{"compound": "ordered ScGa₀.₅Al₀.₅O₃", "space_group": "R3", "method": "PBEsol", "me* [m_e]": 2.67}
{"compound": "BaO₆PbZr₂", "space_group": "P4/mmm", "method": "LAK", "me* [m_e]": 0.86}
{"compound": "ordered YIn₀.₅Ga₀.₅O₃", "space_group": "P6̄m2", "system": "at a pressure of 6 GPa", "method": "PBEsol", "me* [m_e]": 0.39}
{"compound": "ScGe2SbSe5", "space_group": "P3m1", "method": "GLLB-SC", "remark": "doubtful", "me* [m_e]": 0.59}
{"compound": "Lu₂O₇Si₂", "space_group": "C2/m", "method": "optB88-vdW", "me* [m_e]": 0.48}
{"compound": "ordered InP₀.₇₅As₀.₂₅", "space_group": "Cm", "method": "AM05", "me* [m_e]": 0.03}
{"compound": "CuSScSe", "space_group": "Pmm2", "method": "r2SCAN", "me* [m_e]": 1.01}
{"compound": "NaLuTi2O6", "space_group": "Amm2", "method": "PBE", "remark": "doubtful", "me* [m_e]": 1.95}
{"compound": "PbFCl-type OSZr", "system": "uniaxially strained by +3% along [110], zero transverse strain", "method": "r2SCAN", "me* [m_e]": 0.45}
{"compound": "AuP2SbSe6", "space_group": "C2", "system": "on the lattice of AgP2SbSe6", "method": "r²SCAN+D3(BJ)", "me* [m_e]": 0.80}
{"compound": "ordered Hf₀.₅Ti₀.₅O₂", "space_group": "Pmn2₁", "system": "shear strain of +2.25% between the [001] and [010] directions", "method": "LDA", "me* [m_e]": 0.95}
{"compound": "LaScO3", "space_group": "P-3m1", "method": "mBJ", "me* [m_e]": 1.96}
{"compound": "GaAl3N4", "space_group": "Cm", "system": "-1.5% biaxial strain in the (001) plane", "method": "PBEsol", "me* [m_e]": 0.28}
{"compound": "N₂OSi₂", "space_group": "Cmc2₁", "system": "+2.4% (010) biaxial strain, out-of-plane dimension fixed", "method": "PBE", "me* [m_e]": 0.45}
{"compound": "ordered Cd₀.₂₅Mg₀.₅Zn₀.₂₅S₀.₇₅Se₀.₂₅", "space_group": "Cm", "system": "+2.4% (001) biaxial strain, out-of-plane dimension fixed", "method": "r2SCAN", "me* [m_e]": 0.21}
{"compound": "Al₃As₂Sb", "space_group": "Cm", "system": "at the lattice parameters of Ga₃As₂Sb", "method": "PBEsol", "remark": "doubtful", "me* [m_e]": 0.32}
{"compound": "CsO", "space_group": "Immm", "method": "WC", "me* [m_e]": 0.56}
{"compound": "ordered CaZnS₁.₅Se₀.₅", "space_group": "P3m1", "method": "PBE+D3", "me* [m_e]": 0.22}
{"compound": "LiInO2", "space_group": "I41/amd", "system": "-1.2% biaxial strain in the (001) plane", "method": "PBEsol", "me* [m_e]": 0.28}
{"compound": "LaNaO₆Pb₂", "space_group": "I4̄2m", "system": "at the lattice parameters of NaLaSn₂O₆", "method": "rev-vdW-DF2", "me* [m_e]": 0.20}
{"compound": "ordered Cd₀.₂₅Zn₀.₇₅O", "space_group": "I4̄2m", "method": "PBE+D4", "remark": "doubtful: the gap is so narrow that the bands may be inverted", "me* [m_e]": 0.07}
{"compound": "sphalerite (SZn)", "system": "under uniaxial strain of +1.6% in the [001] direction", "experiment": "unstrained SZn (zincblende, F-43m): electron mass = 0.34 m_e (average mass at zone centre)", "method": "PBE", "me* [m_e]": 0.17}
{"compound": "AlN", "space_group": "F-43m", "system": "+2% biaxial strain in the (111) plane", "method": "GLLB-SC", "remark": "doubtful", "me* [m_e]": 0.29}
{"compound": "ordered YTa₀.₅Nb₀.₅O₄", "space_group": "P2", "method": "RPBE", "me* [m_e]": 3.53}